{"formula": "NdPtAl₂", "sg": "#63", "case": "partner: Mg(0001), face: (1 1 2)", "xc": "r2SCAN+rVV10", "r2SCAN+rVV10 work of adhesion W_ad with Mg(0001) [J m⁻²]": 1.75, "wetting ratio with the magnesium (0001) surface calculated using r2SCAN with the rVV10 van der Waals correction": 1.24, "interface energy with Mg(0001) (r2SCAN+rVV10) [J m⁻²]": 0.55}
{"formula": "Nd₂PtSi₃", "sg": "#69", "case": "partner: Mg(0001), face: (0 0 1)", "xc": "r2SCAN+rVV10", "r2SCAN+rVV10 work of adhesion W_ad with Mg(0001) [J m⁻²]": 2.15}